{"formula": "a-Al2O3 (7.2 OH/nm²)", "case": "surface Al atom (bonded to 5 O, and to Cl of the adsorbate; 2.0 Å below the adsorbate-free surface's top heavy atom) beside the adsorbed product of the step O-H* + HfCl4 → O-HfCl3* + HCl, surface coverage 0.90 nm⁻²", "xc": "r2SCAN ΔSCF on r2SCAN+rVV10 geometries", "remark": "its lab check passed, but had no case like this; one small patch, and a learned potential made the glass; the surface is metastable, as it has a lower form; the product may have lower forms", "core-level Al 2p3/2 binding-energy shift (relative to the substrate's own line) [eV]": 0.49, "initial-state part of the Al 2p3/2 shift (relative to the substrate's own line) [eV]": 0.57, "final-state (screening) part of the Al 2p3/2 shift (relative to the substrate's own line) [eV]": -0.08}